Within r2SCAN meta-GGA, Ba2ScRuO6 [Fm-3m, #225] (remark: without LO-TO splitting) is found to have an ω_max(Γ) of 757 cm^-1. Ag3CuS2 [P1, #1] was studied in r2SCAN meta-GGA (remark: has imaginary modes; without LO-TO splitting), where its ω_max(Γ) equals 400 cm^-1. Within r²SCAN+U, TiV3O8 [Cc, #9] (remark: without LO-TO splitting) is found to have an ω_max(Γ) of 951 cm^-1. NiAsO4 [I41md, #109] was studied in r²SCAN+U (remark: without LO-TO splitting), where its ω_max(Γ) equals 773 cm^-1. Within r2SCAN meta-GGA, yttrium hafnate pyrochlore (remark: without LO-TO splitting) is found to have an ω_max(Γ) of 800 cm^-1. ZnNiTiO4 [Imma, #74] was studied in r²SCAN+U (remark: without LO-TO splitting), where its ω_max(Γ) equals 696 cm^-1. Within r²SCAN+U, CoSiF6 (cobalt fluorosilicate) [R-3, #148] (remark: without LO-TO splitting) is found to have an ω_max(Γ) of 705 cm^-1. YRhB4 [Pbam, #55] was studied in r2SCAN meta-GGA (remark: without LO-TO splitting), where its ω_max(Γ) equals 880 cm^-1.